At the B3LYP-D4/C-PCM with no outer waters level, aqueous [Pt(SO4)2(H2O)2]²⁻ (square planar, singlet, ligand bound by 2 sulfuryl O; ligand, in any protonation state: sulfate) shows a largest harmonic wavenumber of 3749 cm^-1.
At the B3LYP-D4/C-PCM with no outer waters level, La(HSO4)(H2O)7²⁺ (aq) (square antiprismatic, singlet, ligand bound by 1 sulfuryl O, protonated at sulfuryl O; ligand, in any protonation state: sulfate) shows a largest harmonic wavenumber of 3840 cm^-1.